First-principles data

1. isolated neutral Kr–Rh atom pair, head-on impact, CM-frame energies, lowest electronic state obtained: scalar-relativistic CCSD(T) (remark: not checked against measurements) apsis of the collision at 3 eV 1.906 Å, apsis of the collision at 10 eV 1.659 Å, apsis of the collision at 30 eV 1.410 Å, apsis of the collision at 100 eV 1.136 Å, apsis of the collision at 300 eV 0.902 Å, apsis of the collision at 1000 eV 0.652 Å